| crystal | space group | case | functional | remark | energy of substitution [eV] |
|---|---|---|---|---|---|
| KBr3 | R-3m, No. 166 | Cl_Br defect (2-fold site), 1-in-24 replacement | r²SCAN | - | 0.24 |
| ScPd2Cu | P4/mmm, No. 123 | Zn_Cu defect, 1-in-8 replacement | GGA-PBEsol | - | 0.19 |
| ScHfRuNi | F-43m | Au substituting for Ru, 1 in 8 | MACE-MPA-0 (machine-learned potential) | - | 0.44 |
| Mg4Zn3 | R-3, No. 148 | Cu_Mg defect (next to 8 Mg and 6 Zn), 1-in-16 replacement | HSE | - | -0.35 |
| Pt2NiCu9 | P-3m1 | Fe substituting for Pt, 1 in 6 | GGA-PBEsol | - | 1.30 |
| Pt12PdIn3 | P4/mmm, No. 123 | Ge_In defect (site 1 of 2), 1-in-6 replacement | PET-OMAD-S (machine-learned potential) | - | 0.19 |
| Cu3Sn | P63/mmc, No. 194 | Ir_Cu defect, 1-in-18 replacement | MACE-MPA-0 (machine-learned potential) | - | -0.17 |
| B2 YbZn | Pm-3m | Au substituting for Zn, 1 in 16 | LDA | doubtful: it includes the strain energy of another functional's geometry | -1.31 |
| ordered Sn0.5Ge0.5Se2 | - | Bi_Sn defect in a sheet, 1-in-4 replacement | GGA-PBEsol | doubtful | 0.75 |
| Zr4NiGa | I422, No. 97 | Mn_Ni defect, 1-in-4 replacement | r²SCAN | doubtful | 0.70 |
| Ge | P-3m1, No. 164 | Be_Ge defect, 1-in-36 replacement | AM05 | doubtful: it includes the strain energy of another functional's geometry | 0.87 |
| PtTe2 | P-3m1, No. 164 | B_Pt defect, 1-in-18 replacement | MS-PBEl | doubtful: it includes the strain energy of another functional's geometry | 3.24 |
| HfPdNiAl | P63mc, No. 186 | Cu_Ni defect, 1-in-8 replacement | r²SCAN | - | 0.43 |
| LaNbPO | P4/nmm, No. 129 | S_O defect, 1-in-8 replacement | SevenNet-l3i5 (machine-learned potential) | - | 2.82 |
| CaBi2SnO6 | R3, No. 146 | Ti_Sn defect, 1-in-4 replacement | MACE-MPA-0 (machine-learned potential) | - | -4.28 |
| SrSnGeO5 | C2/c, No. 15 | In_Ge defect, 1-in-4 replacement | r2SCAN+rVV10 | - | 3.56 |
| B20 CoSi | - | Ag_Si defect, 1-in-16 replacement | r2SCAN+rVV10 | - | 3.18 |
| Ba2Ag4Ga3Al | C222, No. 21 | In_Ag defect (site 1 of 3), 1-in-12 replacement | MS-PBEl | doubtful: it includes the strain energy of another functional's geometry | -0.48 |
| CuMnVO4 | Cmcm, No. 63 | Sn_V defect, 1-in-4 replacement | GGA-PBEsol | not the ground state | 3.90 |
| KInS | Cmcm, No. 63 | As_S defect, 1-in-12 replacement | LDA | doubtful: it includes the strain energy of another functional's geometry | 2.23 |
| CaMnF6 | Fm-3m | Ga substituting for Mn, 1 in 4 | GGA-PBEsol | doubtful: two programs disagree under PBEsol | 1.65 |
| Nb2AlSb3 | P-4m2, No. 115 | Si_Sb defect (8-fold site), 1-in-24 replacement | HSE | - | -0.60 |
| Fe2TlSnO6 | R3 | Ru substituting for Fe (site 2 of 2), 1 in 8 | mBEEF | doubtful: it includes the strain energy of another functional's geometry | 1.96 |
| ordered Ga0.25Al0.75N | P21, No. 4 | Ge_Ga defect, 1-in-4 replacement | HSE | doubtful: it includes the strain energy of another functional's geometry | 3.54 |